DFT results

Task: estimate the r²SCAN-D4//ωB97X-D3(BJ) result for the gas-phase dissociative electron attachment e⁻ + Ta(allyl)Cl4 → TaCl4 + allyl⁻ (remark: not checked against measurements).
Answer: thermochemical reaction threshold ΔE(0 K) 1.40 eV

Task: estimate the transition-state theory on HSE06-D3(BJ)//r²SCAN+rVV10 result for the reaction Hf(NEtMe)4 → Hf(NEtMe)3* + NEtMe* (with further changes of bonds, opening one of the surface's Si-O bonds; Hf(NEtMe)4 = tetrakis(ethylmethylamido)hafnium) on amorphous SiO2 after drying, with exposed, strained Si and a free OH coverage of 1.4 per nm² (1.45 nm² periodic slab, gas held at 10 Pa) (remark: r2SCAN+rVV10 missed its lab check on sticking probabilities; a higher saddle may lie on the way; an upper limit; no saddle was found; one patch of a glass that a learned potential made; other bonds change too; the slab has a lower form).
Answer: log10 of net reaction events per site per second at 150 °C, disregarding competing reactions 4.1, log10 of net reaction events per site per second at 250 °C, disregarding competing reactions 4.1, log10 of net reaction events per site per second at 350 °C, disregarding competing reactions 4.0 and log10 of net reaction events per site per second at 450 °C, disregarding competing reactions 4.0

Q: What does ωB97M-V//r²SCAN+rVV10 give for the reaction [C2H3O2]* + HfCp2Cl2 → Cl* + [C2H3O2]Hf(C5H5)2Cl* (HfCp2Cl2 = dichlorobis(cyclopentadienyl)hafnium) at a full inhibitor layer of acetic acid (bound by AcOH + OH* → C2H3O2* + H2O; 6.7 per nm²), less one molecule per cell, on amorphous HfO2 with 6.7 OH per nm² (1.19 nm² cell) (remark: not checked against measurements; one patch of a glass that a learned potential made)?
A: The reaction energy to the adsorbed products, relative to the separated reactants is 0.05 eV.

Task: estimate the rev-vdW-DF2 result for HCO* dissociation into CH* and O* on the Si-terminated C49-TiSi2(021) surface (a < c < b) (remark: not checked against measurements).
Answer: reaction energy with each species adsorbed separately -1.92 eV

Q: What does r²SCAN on r²SCAN+rVV10 geometries give for an N atom (in C6H18N3Ti; bonded to 2 C and Ti, and to Zn of the surface; one of 2 alike) of reacted Ti(NMe2)4 (split into C6H18N3Ti (on O and Zn) and C2H6N (on Ga)) on bare amorphous InGaZnO4 (coverage 0.86 per nm²) (remark: one small patch, and a learned potential made the glass; other products may be lower)?
A: The Q_Bader of N (ground state) is -1.28 e, the Bader charge on core-ionised N, counting the hole's positive charge is -1.20 e, the Bader electrons gained by the adsorbate upon core-hole creation (overestimates the charge transfer) is 0.25 and the spread of initial-state N 1s binding-energy shifts over like sites (maximum minus minimum) is 0.21 eV.

Task: estimate the HSE06 on r²SCAN geometries result for an O atom (bonded to 1 In, 1 Ga and 1 Zn; 3.39 Å from the defect) at an O vacancy holding one H (charge +1; as H on metal; the missing O was bonded to 3 In; nearest metals In at 2.1 Å, In at 2.1 Å, In at 2.6 Å, In at 3.3 Å and Zn at 3.5 Å) in amorphous indium gallium zinc oxide with an atomic ratio of In:Ga:Zn = 2:1:2 (remark: such values missed their lab check; a learned potential made the glass).
Answer: C_Q(¹⁷O) 3.83 MHz

Q: What does r²SCAN+rVV10 give for tricarbonyl(trimethylenemethane)ruthenium adsorbed on 4H-SiC(0001) surface with one OH group bonded to each topmost Si (0.98 nm² supercell) (remark: on the hexagonally stacked one of this polytype's two terraces)?
A: The dipole moment change per cell upon adsorption (positive end outward = positive) is 0.06 e Å, the ZPE correction to E_ads is 0.02 eV and the entropy change on adsorption (harmonic approximation, 250 °C, 1 bar) is -172 J/(mol K).

Task: estimate the RPBE//rev-vdW-DF2 result for CH3O(a) → HCHO(a) + H(a) on the Cu(111) facet (remark: not checked against measurements).
Answer: reaction energy with each species adsorbed separately 1.01 eV

Task: estimate the transition-state theory on RPBE//r²SCAN+rVV10 result for the reaction NH2* + H* → NH* + H2(g) (elimination from an adsorbed fragment; the group's H leaves with the other site's H) at two neighbouring top atoms (In-NH2 and In-H) on (0001) surface of InN, hydrogen-terminated away from the reaction site (0.75 ML H coverage, 1.30 nm² surface cell) (remark: not checked against measurements; the surface rearranged as it relaxed).
Answer: log10[k(400 °C)/s⁻¹] 1.3, log10[k(550 °C)/s⁻¹] 3.5 and log10[k(700 °C)/s⁻¹] 5.0

Task: estimate the ωB97M-V//ωB97X-D3(BJ) result for gaseous LuF3 (name: lutetium trifluoride) (remark: not checked against measurements).
Answer: adiabatic ionization energy (AIE) 12.51 eV, EA_v 0.86 eV, adiabatic electron affinity (EA_a) 1.12 eV and vertical detachment energy of the anion 1.31 eV

Task: estimate the DFT-PBEsol result for Hf0.5Zr0.5O2:Gd,Ti (P21/c monoclinic), Gd on 12.5% and Ti on 6.25% of cation sites, compensating vacancies on 3.12% of O sites (fully relaxed, single Hf13Zr13Gd4Ti2O62 SQS).
Answer: ⟨ε^S⟩, static relative permittivity 20.7, lowest principal static dielectric constant at constant strain 16.5, intermediate principal component of the static permittivity tensor (clamped) 21.1 and highest principal static k value at fixed strain 24.4

Task: estimate the DD-PBE0 on HSE06 geometries result for a magnesium substitutional in diamond cubic Si (Fd-3m) (+1 charge state, S = 3/2, nearly tetrahedral (Td) symmetry) (remark: such values missed their lab check; not corrected for spin contamination; values under 150 MHz may be the supercell's).
Answer: spin-spin contribution to the zero-field splitting D 0.00 MHz and magnitude of the transverse zero-field splitting from dipolar spin-spin coupling alone 0.00 MHz

Task: estimate the r²SCAN+rVV10//rev-vdW-DF2 result for adsorbed Si2H6 on the Si-terminated (111) surface of CoSi2 at a preadsorbed Si coverage of 16.1 atoms nm⁻² (surface cell area 1.12 nm²) (remark: the same calculation in rev-vdW-DF2 missed its lab check on clean surfaces).
Answer: binding energy to the surface (negative if bound) -0.34 eV and ΔE_ads relative to the clean surface (positive = weaker adsorption) -0.01 eV

Q: What does transition-state theory on optB88-vdW//r²SCAN+rVV10 give for the reaction MoOF4 → MoF4* + O* at a full inhibitor layer of acetic acid (bound by AcOH → C2H3O2* + ½ H2; 7.4 per nm²) on bare W(110) (1.48 nm² cell, gas at 10 Pa) (remark: not checked against measurements; each molecule is taken to wait as the bound ion; from a constrained structure, not a true saddle; the inhibitors move aside, over an unknown barrier; with estimated vibrations)?
A: The decadic logarithm of the reverse reaction rate constant, k in s⁻¹, at 400 °C is -3.7.

Task: estimate the ωB97X-D3(BJ) result for the first-order saddle point on the gas-phase reaction path from HfI4 + Si(OOH)(OSiH3)3 to Hf(OOSi(OSiH3)3)I3 + HI (singlet path; second reactant: a molecular model of a hydroperoxide; surface modeled: silica) (remark: another of the model's groups binds in the highest saddle, which may lie too low).
Answer: absolute frequency of the imaginary mode 557 cm-1, r(Hf–O) for the extra bond linking the two reactants 2.15 Å, Hf-O Mayer bond order (extra bond between the reactants) 0.41 and sum of Hirshfeld charges on the atoms of the first reactant 0.04 e

Q: What does scalar-relativistic r²SCAN give for the Be + Sr system (two neutral atoms in free space) (pair energy minus the sum of the isolated-atom energies, lowest state found) (remark: not checked against measurements)?
A: The interaction potential at an internuclear distance of 2.4 Å is 0.509 eV, the interaction potential at an internuclear distance of 2.6 Å is 0.134 eV, the interaction potential at an internuclear distance of 2.8 Å is 0.004 eV and the interaction potential at an internuclear distance of 3 Å is -0.205 eV.

Q: What does DD-RSH-CAM give for a substitutional sulfur impurity at the oxygen site in c-In2O3 (remark: the host's gap may be too wide)?
A: The (4+/2+) defect level above the top of the valence band is 1.99 eV, the (4+/2+) defect level below the bottom of the conduction band is 1.69 eV, the (2+/0) defect level above the top of the valence band is 2.38 eV and the (2+/0) defect level below the bottom of the conduction band is 1.30 eV.

Task: estimate the DFT-HSE06 result for an In atom (bonded to 3 As at 2.55 to 2.56 Å; 4.2 Å from the defect's centre; 5.7 Å into the In0.5Ga0.5As from the interface) at O on As's site with added H (charge +2; 3.0 Å into the In0.5Ga0.5As from the interface) in a stack of Al2O3 on As-terminated In0.5Ga0.5As(001) (remark: one small model of the interface; the alloy is an ordered stand-in).
Answer: IAO partial charge on In in the ground state 0.39 e

Q: What does DFT-r2SCAN give for an interstitial hydrogen atom in rock-salt MgO (in the lowest-energy configuration along its migration path) (remark: not checked against measurements)?
A: The relaxation volume ΔV_rel of the -1 charge state, Fermi energy at the valence band edge is 11.1 Å^3 and the relaxation volume in charge state -1 with the Fermi level at the conduction band minimum is 1.3 Å^3.

Q: What does DFT-PBEsol give for a single Ru adatom on Mo(110) with Cr in a quarter of its top layer (remark: the added element's arrangement is assumed)?
A: The nearest-neighbour distance to Cr at the preferred adsorption site is 2.16 Å, the elevation above the unadsorbed surface's outermost atom at the energetically lowest site is 1.60 Å, the Bader charge q in the most favorable site is -0.58 e and the absolute Hirshfeld spin moment of the adatom at its most stable site is 0.00 Bohr magnetons.

Q: What does ωB97X-D3(BJ) give for gaseous InHMe2⁻ (doublet, anion of: hydridodimethylindium)?
A: The vibrational zero-point energy is 2.023 eV.

Task: estimate the r²SCAN+rVV10 result for the reaction Si-H + NH3 → Si-NH2 + H2 of one molecule with one Si-H bond in non-crystalline SiC hydrogenated to 42 at.% H (cell formula Si40C44H60) (at one 1.49 Å bond picked as typical, with the attacked Si bonded to 1 H, 2 C and 1 Si, and the leaving H to 1 Si, before the molecule comes) (remark: the glass is a bond-switching model).
Answer: net Bader charge of the silicon atom under attack 1.71 e and leaving H Bader charge -0.66 e

Task: estimate the LAK on r²SCAN geometries result for an O atom (neighbours Ga at 1.89 Å (which has 5 O), Ga at 1.89 Å (4 O), Ga at 1.92 Å (3 O); 2.62 Å from the defect) at an O vacancy holding one H (charge 0; as H on metal; the missing O was bonded to 3 Ga; nearest metals Ga at 1.3 Å, Ga at 1.7 Å, Ga at 2.8 Å, Ga at 3.3 Å and Ga at 3.5 Å) in amorphous gallium zinc oxide with an atomic Ga:Zn ratio of 5:1 (remark: not checked against measurements; a learned potential made the glass; this form is never the stable one in HSE06).
Answer: ¹⁷O a_iso -48.6 MHz, ¹⁷O HFC tensor principal value of least magnitude -39.1 MHz, intermediate-magnitude principal value of the ¹⁷O hyperfine tensor -39.3 MHz and principal ¹⁷O hyperfine coupling constant of largest magnitude -67.5 MHz

Task: estimate the rev-vdW-DF2 result for CH3C(CH3)O(a) → CH3C(CH2)O(a) + H(a) on the Ru(0001) facet (remark: this method missed its lab check).
Answer: activation energy (E_a) relative to the adsorbed reactant state 0.32 eV and E_a,app (from the gas-phase reactant) -0.77 eV